- monoclinic InAlS$_2$ (C2/m): vdW-DF3-opt1 DOS near E$_F$ (about ±0.2 eV) 0.074 states/eV per atom
- orthorhombic Y$_2$HfTi$_3$Ir$_4$ (C222), +1.6% uniaxial strain parallel to [100]: HSE06 hybrid DFT DOS near E$_F$ (about ±0.2 eV) 0.730 states/eV per atom, strain energy 2.347 meV atom⁻¹, uniaxial stress σ (positive in tension) 2.334 GPa
- orthorhombic SrMgLa$_2$ (Pmm2), with the lattice vectors of CaMgLa$_2$: MS0 DOS near E$_F$ (about ±0.2 eV) 1.009 states/eV per atom, average Fermi velocity 2.979 10⁵ m/s
- tetragonal CdMg$_2$Cu$_2$ (I4/mmm): MS1 (remark: doubtful) DOS near E$_F$ (about ±0.2 eV) 0.314 states/eV per atom
- NbAu3 (P4/mmm): DFT (PBEsol) DOS near E$_F$ (about ±0.2 eV) 0.555 states/eV per atom, average Fermi velocity 6.176 10⁵ m/s, G$_{VRH}$ 48.24 GPa, VRH-averaged elastic modulus E 133.1 GPa, elastic tensor component C$_{11}$ 235.9 GPa, elastic tensor component C$_{12}$ 146.1 GPa
- tetragonal TiMnPt$_2$ (I4/mmm): HSE06 hybrid DFT DOS near E$_F$ (about ±0.2 eV) 0.289 states/eV per atom, spin polarization near the Fermi level -3.62 %, maximum local spin moment 4.358 μB
- CrO (P42/mmc): LDA+U (remark: not the ground state) DOS near E$_F$ (about ±0.2 eV) 0.156 states/eV per atom, average Fermi velocity 3.054 10⁵ m/s, spin polarization near the Fermi level 57.81 %, maximum local spin moment 3.167 μB
- trigonal CaScAu$_2$Pb$_2$ (P$\bar{3}$m1): DFT-LDA (remark: doubtful: it relaxed to a cell whose proportions differ from the given one's by over 8%) DOS near E$_F$ (about ±0.2 eV) 0.551 states/eV per atom
- hexagonal ScSe (P6$_3$/mmc): r2SCAN meta-GGA DOS near E$_F$ (about ±0.2 eV) 0.472 states/eV per atom
- orthorhombic AlBAsSb (Pmm2), (001) plane strained biaxially by -0.5%: HSE06 hybrid DFT DOS near E$_F$ (about ±0.2 eV) 0.009 states/eV per atom
- tetragonal Zr$_2$Ga (I4/mcm): TM DOS near E$_F$ (about ±0.2 eV) 0.993 states/eV per atom
- tetragonal HfPdZn$_4$ (P4/mmm): r2SCAN meta-GGA DOS near E$_F$ (about ±0.2 eV) 0.429 states/eV per atom, direction-averaged ω$_p$ 5.590 eV, free-carrier plasma energy in the ab plane 6.144 eV, ħω_p,c 4.271 eV, ρ$_{0λ}$ averaged over transport directions 10.72 10⁻¹⁶ Ω m², ρλ figure of merit for basal-plane transport 8.910 10⁻¹⁶ Ω m²
- tetragonal CaPtBN (P4/nmm): HSE06 hybrid DFT DOS near E$_F$ (about ±0.2 eV) 0.101 states/eV per atom
- tetragonal HfTi$_2$Zn (P4/mmm): WC DOS near E$_F$ (about ±0.2 eV) 0.998 states/eV per atom
- rhombohedral Ta$_2$ZrWC$_3$ (R3m), with the lattice vectors of Ta$_2$NbWC$_3$: r2SCAN meta-GGA DOS near E$_F$ (about ±0.2 eV) 0.384 states/eV per atom
- tetragonal SrZn$_2$GaSi (I4mm), +1.6% uniaxial strain parallel to [100]: r2SCAN+D4 DOS near E$_F$ (about ±0.2 eV) 0.236 states/eV per atom, strain energy 1.615 meV atom⁻¹, uniaxial stress σ (positive in tension) 1.772 GPa
- hexagonal TaCu$_5$ (P$\bar{6}$2m): N12 DOS near E$_F$ (about ±0.2 eV) 0.427 states/eV per atom
- orthorhombic Ta$_2$NiIrPt$_2$Zn$_2$ (C222), (001) plane strained biaxially by -0.8%: rev-vdW-DF2 DOS near E$_F$ (about ±0.2 eV) 0.622 states/eV per atom
- α-Ti (P63/mmc), +0.5% uniaxial strain along [11-20]: r2SCAN+rVV10 DOS near E$_F$ (about ±0.2 eV) 0.923 states/eV per atom, average Fermi velocity 3.141 10⁵ m/s, strain energy 0.062 meV atom⁻¹, uniaxial stress σ (positive in tension) 0.692 GPa
- Ta2GeSi3 (P4mm): r2SCAN+SOC DOS near E$_F$ (about ±0.2 eV) 0.252 states/eV per atom
- 2H-NbSe2 (P63/mmc), +1.5% biaxial strain in the (0001) plane: GFN1-xTB (tight binding) DOS near E$_F$ (about ±0.2 eV) 1.566 states/eV per atom, direction-averaged in-plane stress σ$_{ip}$ (positive for tension) 1.433 GPa
- monoclinic NbV$_2$Ga$_3$ (C2/m): HSE06 hybrid DFT DOS near E$_F$ (about ±0.2 eV) 0.463 states/eV per atom
- alpha-NiS (P6$_3$/mmc): DFT-LDA DOS near E$_F$ (about ±0.2 eV) 0.580 states/eV per atom
- tetragonal Zr$_2$CuAs$_4$ (P$\bar{4}$m2), (001) plane strained biaxially by +1.5%: HISS DOS near E$_F$ (about ±0.2 eV) 0.148 states/eV per atom, strain energy 5.207 meV atom⁻¹, direction-averaged in-plane stress σ$_{ip}$ (positive for tension) 2.986 GPa